Relaxed structures from a DFT study of the etch step (*C)3Si(OH) + HBr(g) → (*C)2SiBr(OH) + *CH (HBr breaking the Si-C back bond) on 4H-SiC(0001), with one OH on each top Si atom

They can include metastable forms, forms that only their symmetry keeps from distorting, and reference structures, such as a clean host or a free molecule. Many lattices were held, and may come from another functional. Learned potentials proposed many of the starting structures, and made any amorphous part.

A slab (1 Br, 48 C, 25 H, 12 O and 48 Si atoms), relaxed in r2SCAN+rVV10 with the first 36 atoms held:
134
Lattice="10.6518 0 0 -5.3259 9.2248 0 0 0 27.5" pbc="T T F"
H 0 0 6
H 5.326 0 6
H 2.663 1.538 6
H 7.989 1.538 6
H 0 3.075 6
H 5.326 3.075 6
H -2.663 4.613 6
H 2.663 4.613 6
H 0 6.15 6
H 5.326 6.15 6
H -2.663 7.688 6
H 2.663 7.688 6
C 0 0 7.098
C 5.326 0 7.098
C 2.663 1.537 7.098
C 7.989 1.537 7.098
C 0 3.075 7.098
C 5.326 3.075 7.098
C -2.663 4.612 7.098
C 2.663 4.612 7.098
C 0 6.15 7.098
C 5.326 6.15 7.098
C -2.663 7.687 7.098
C 2.663 7.687 7.098
Si 3.551 0 7.729
Si 8.877 0 7.729
Si 0.888 1.537 7.729
Si 6.214 1.537 7.729
Si -1.775 3.075 7.729
Si 3.551 3.075 7.729
Si 0.888 4.612 7.729
Si 6.213 4.612 7.729
Si -1.775 6.15 7.729
Si 3.551 6.15 7.729
Si -4.438 7.687 7.729
Si 0.888 7.687 7.729
C 3.551 0.002 9.613
C 8.876 0.001 9.616
C 0.887 1.538 9.616
C 6.215 1.536 9.615
C -1.776 3.076 9.617
C 3.552 3.076 9.615
C 0.887 4.612 9.615
C 6.214 4.612 9.616
C -1.776 6.15 9.616
C 3.55 6.151 9.613
C -4.438 7.688 9.614
C 0.886 7.685 9.616
Si 10.651 0 10.245
Si 2.663 1.539 10.242
Si 7.989 1.538 10.247
Si -0.001 3.076 10.247
Si 5.328 3.073 10.243
Si -2.662 4.612 10.246
Si 2.663 4.614 10.242
Si -0.001 6.146 10.247
Si 5.325 6.151 10.24
Si -2.662 7.691 10.24
Si 2.662 7.688 10.245
Si 0 9.223 10.244
C 2.664 1.542 12.121
C 7.99 1.539 12.13
C 0 3.075 12.132
C 5.328 3.071 12.126
C -2.663 4.614 12.134
C 2.663 4.617 12.12
C -0.002 6.144 12.132
C 5.324 6.15 12.12
C -2.662 7.694 12.12
C 2.661 7.689 12.126
C 0 9.221 12.124
C 5.324 9.223 12.127
Si -3.553 6.162 12.744
Si 1.774 0.008 12.757
Si 7.1 0.002 12.765
Si -0.886 1.536 12.771
Si 4.438 1.532 12.76
Si 1.78 3.081 12.758
Si 7.101 3.072 12.766
Si -0.888 4.607 12.773
Si 4.438 4.608 12.752
Si 1.775 6.153 12.764
Si -0.887 7.684 12.76
Si 4.435 7.685 12.76
C 1.779 0.019 14.645
C 4.444 1.525 14.647
C 1.787 3.092 14.639
C 4.444 4.602 14.635
C -3.55 6.175 14.633
C -0.886 7.677 14.648
C 7.103 0.009 14.65
C -0.88 1.532 14.66
C 7.104 3.08 14.671
C -0.892 4.601 14.694
C 1.774 6.16 14.653
C 4.439 7.676 14.654
Si 7.973 4.633 15.197
Si 5.327 6.137 15.232
Si -2.651 7.718 15.249
Si 7.998 1.533 15.292
Si 2.677 1.558 15.259
Si 0.03 3.055 15.284
Si 5.322 3.059 15.275
Si 2.678 4.63 15.259
Si 0.012 6.152 15.276
Si 2.668 7.702 15.274
Si -5.314 9.215 15.268
Si 0.01 9.215 15.271
O 8.02 1.373 16.905
O 2.782 1.613 16.904
O 0.283 3.019 16.9
O 5.382 3.063 16.911
O 2.828 4.715 16.901
O 7.819 4.836 16.903
O 5.491 6.026 16.892
O 0.153 6.12 16.919
O 2.781 7.75 16.914
O -2.549 7.764 16.901
O -5.167 9.128 16.908
O 0.078 9.153 16.912
H 6.931 5.263 17.137
H 1.986 1.993 17.315
H 4.633 2.625 17.344
H 4.716 5.622 17.324
H -3.337 8.147 17.323
H 2.04 8.204 17.345
H -0.755 8.879 17.326
H 2.035 5.039 17.355
H 4.656 8.923 17.367
H -0.648 6.184 17.454
H 8.045 2.053 17.604
H -0.403 3.059 17.605
H -2.449 4.265 17.778
Br -1.836 3.432 19.24

A slab (1 Br, 48 C, 25 H, 12 O and 48 Si atoms), relaxed in r2SCAN+rVV10 with the first 36 atoms held:
134
Lattice="10.6518 0 0 -5.3259 9.2248 0 0 0 27.5" pbc="T T F"
H 0 0 6
H 5.326 0 6
H 2.663 1.538 6
H 7.989 1.538 6
H 0 3.075 6
H 5.326 3.075 6
H -2.663 4.613 6
H 2.663 4.613 6
H 0 6.15 6
H 5.326 6.15 6
H -2.663 7.688 6
H 2.663 7.688 6
C 0 0 7.098
C 5.326 0 7.098
C 2.663 1.537 7.098
C 7.989 1.537 7.098
C 0 3.075 7.098
C 5.326 3.075 7.098
C -2.663 4.612 7.098
C 2.663 4.612 7.098
C 0 6.15 7.098
C 5.326 6.15 7.098
C -2.663 7.687 7.098
C 2.663 7.687 7.098
Si 3.551 0 7.729
Si 8.877 0 7.729
Si 0.888 1.537 7.729
Si 6.214 1.537 7.729
Si -1.775 3.075 7.729
Si 3.551 3.075 7.729
Si 0.888 4.612 7.729
Si 6.213 4.612 7.729
Si -1.775 6.15 7.729
Si 3.551 6.15 7.729
Si -4.438 7.687 7.729
Si 0.888 7.687 7.729
C 3.55 0.001 9.616
C 8.878 0 9.613
C 0.887 1.54 9.617
C 6.215 1.535 9.614
C -1.775 3.076 9.617
C 3.551 3.075 9.614
C 0.887 4.613 9.615
C 6.215 4.611 9.616
C -1.776 6.151 9.616
C 3.55 6.15 9.614
C -4.437 7.687 9.614
C 0.886 7.686 9.616
Si 0.002 0 10.244
Si 2.662 1.539 10.246
Si 7.991 1.536 10.242
Si -0.001 3.078 10.248
Si 5.326 3.072 10.241
Si -2.662 4.614 10.246
Si 2.663 4.612 10.242
Si -0.002 6.147 10.247
Si 5.327 6.149 10.241
Si -2.663 7.689 10.245
Si 2.662 7.689 10.241
Si -0.001 9.224 10.245
C 2.661 1.541 12.13
C 7.994 1.536 12.122
C -0.001 3.079 12.135
C 5.325 3.07 12.12
C -2.663 4.615 12.133
C 2.663 4.613 12.12
C -0.001 6.145 12.132
C 5.326 6.148 12.121
C -2.662 7.689 12.129
C 2.662 7.692 12.119
C -5.322 9.223 12.123
C -0.001 9.223 12.127
Si 7.101 3.069 12.748
Si 1.777 0.003 12.766
Si 7.101 0.004 12.762
Si -0.881 1.534 12.762
Si 4.436 1.533 12.762
Si 1.775 3.081 12.768
Si -0.89 4.613 12.777
Si 4.437 4.609 12.752
Si 1.78 6.154 12.754
Si 7.097 6.155 12.76
Si -0.886 7.684 12.765
Si 4.436 7.686 12.753
C -0.867 1.528 14.645
C 7.102 3.063 14.632
C 4.442 4.599 14.636
C 1.786 6.162 14.632
C 4.439 7.678 14.633
C 1.786 0.005 14.661
C 7.102 0.013 14.654
C 4.439 1.526 14.656
C 1.775 3.089 14.661
C -0.897 4.613 14.706
C -3.555 6.155 14.66
C -0.881 7.678 14.653
Si 5.328 3.06 15.239
Si 7.961 4.601 15.216
Si 8.015 1.53 15.273
Si 2.671 1.551 15.272
Si 0.006 3.061 15.284
Si 2.676 4.632 15.258
Si 5.317 6.141 15.263
Si 0.03 6.158 15.272
Si -2.646 7.691 15.267
Si 2.675 7.703 15.258
Si -5.313 9.201 15.263
Si 0.01 9.214 15.274
O 8.067 1.51 16.911
O 2.806 1.603 16.915
O -0.008 2.899 16.926
O 5.481 3.101 16.886
O 7.785 4.453 16.919
O 2.777 4.72 16.905
O 0.292 6.129 16.889
O 5.374 6.122 16.903
O -2.487 7.663 16.908
O 2.797 7.762 16.902
O -5.218 9.119 16.905
O 0.1 9.162 16.916
H 6.97 3.95 17.198
H 8.898 1.845 17.284
H 2.044 5.231 17.293
H 4.569 5.768 17.314
H 2.031 8.176 17.334
H 4.657 8.698 17.309
H -0.705 8.838 17.349
H 1.989 1.824 17.386
H 4.775 2.695 17.409
H -3.309 7.757 17.413
H -0.127 3.635 17.561
H -0.381 6.013 17.596
H -2.229 4.678 17.819
Br -1.228 4.855 19.276
